| crystal | space group | case | method | result |
|---|---|---|---|---|
| Al$_2$Ga$_2$GeO$_8$ | No. 12 | lead dopant on a gallium site ($\mathrm{Pb_{Ga}}$), 1 in 4 | PBE | length of lattice vector a 12.65 Å; lattice constant b 3.066 Å; c-axis length 9.567 Å; average distance from the dopant site to its 6 nearest neighbors 2.291 Å; relative change in volume per atom 6.842 % |
| Al$_3$MgB$_8$ | No. 191 | indium dopant on a magnesium site ($\mathrm{In_{Mg}}$), 1 in 4 | PBE | length of lattice vector a 3.032 Å; c-axis length 13.43 Å; average distance from the dopant site to its 12 nearest neighbors 2.564 Å; relative change in volume per atom 1.415 % |